Computed values

compound, space group, functional, density [g/cm³], mean distance to the nearest neighbour [Å], lattice constant a [Å], lattice constant b [Å], lattice constant c [Å], mean distance from the Ga site to its 12 nearest neighbours [Å]
Ni2AuGa, Cmmm, r2SCAN, 12.21, 2.599, 5.359, 6.853, 2.845, 2.653